DFT results

According to PET-OMAD-S (machine-learned potential), L12 LuAl3 has a bulk elastic modulus of 65 GPa.